Calculated properties

1. otherwise clean GaAs(001) c(4×4)α, reaction C2H5* → C2H5(g) (desorption of a radical) at a surface Ga atom, a neighbouring As bears nothing, the dimer is the middle one of its block, 1.28 nm² cell: r2SCAN+rVV10 length of the Ga-C bond before it breaks 1.98 angstrom